According to GGA-PBEsol, wz-AlN with a cation-site In concentration of 33.3% ((0001) film, -2% biaxial strain, Al32In16N48 SQS cell, homogeneous polarization switching via the h-BN-like structure) (remark: not checked against measurements) has a polarization switching barrier of 624.1 meV per formula unit, an end-point energy difference of the switching path (final minus initial) at fixed dopant arrangement of -0.2 meV per formula unit and a Ps = ΔP/2 along the c axis of 134.9 μC cm⁻².
At the B2GP-PLYP-D3(BJ)//ωB97X-D3(BJ) level, the gas-phase ion-pair formation e⁻ + EtCHO → CH3CHCHO⁺ + H⁻ + e⁻ (parent molecule: propanal) (remark: not checked against measurements) shows a thermodynamic threshold energy at 0 K of 11.93 eV.
According to GGA-PBEsol, polar orthorhombic (Pca21) HfO2 with Y on 3.12% of the cation sites and Ta on 3.12% of the cation sites (zero external stress, single Hf30YTaO64 SQS cell, concerted ferroelectric switching by O migration across the cation layers via Pbcm) (remark: not checked against measurements) has a polarization switching barrier of 164.8 meV per formula unit, an end-point energy difference of the switching path (final minus initial) at fixed dopant arrangement of 0.2 meV per formula unit and a Ps = ΔP/2 along the c axis of 67.8 μC cm⁻².
At the B3LYP-D4/C-PCM with no outer waters level, [ZnF(OH)(H2O)3](aq) (five-coordinate TBP, S = 0) shows a bond distance d(O–H) for the H with the most positive atomic charge of 0.971 angstrom, a vibrational zero-point energy of 224.8 kJ mol⁻¹ and a co-ordination number of the zinc centre of 5.